Calculated properties

GaAl3Sb4 (space group I-42m), Ge substituting for Al (site 1 of 3), 1 in 12 / DFT-HSE06 / calculated widest gap near the Fermi level: 0.729 eV / calculated gap between filled and empty levels: 0.000 eV
NiK₂O₂, (110)-oriented film, about 11 Å thick / DFT-r2SCAN / electron affinity: 2.6 eV
CuAgCo₂ (100) surface (space group No. 139), 7.1 Å film / MACE-MPA-0 (machine-learned potential) / surface energy: 1.2 J/m²
Sc₄GeO₈ (100) surface (space group No. 12), 15.1 Å film / DFT-HSE06 / calculated band gap: 4.7 eV
ScCuOS (space group P4/nmm), (100) surface, 14.4 Å film / OFR2 (remark: doubtful: it includes the strain energy of another functional's geometry) / surface energy: 0.8 J/m²
Al₅Pt₂Ta (space group No. 69) / DFT-PBEsol / density of states within about 0.4 eV of the Fermi level: 0.322 states/eV per atom
two-layer pseudowollastonite (CaSiO₃), silicon-site antimony (Sb(Si)) (site 1 of 2), 1 in 6 / r2SCAN+rVV10 (remark: doubtful: it includes the strain energy of another functional's geometry) / substitution energy: 6.8 eV
NiCuO₂ (space group No. 12) / EV93 / magnetic moment: 0.2 μB per atom
MoNb₂Si₂ (space group No. 127), neutral niobium antisite on the molybdenum site (Nb(Mo)), 30-atom cell / DFT-PBEsol / density of states within about 0.4 eV of the Fermi level: 0.620 states/eV per atom
fluorite-type Al₂Pt (311) surface, 7.1 Å film / DFT-r2SCAN / surface energy: 1.9 J/m²
Hf3Zr3RhSb2 (space group P31m) / DFT-r2SCAN / lattice constant a: 7.816 Å / lattice constant c: 3.634 Å
Pb₇CaSe₈ (space group No. 42), close pair / GFN1-xTB (tight binding) (remark: doubtful: the cells may differ in a second way, such as a distortion that only some of them made, so their differences needn't come from the stated change) / interaction energy of the pair (negative for attraction): -0.082 eV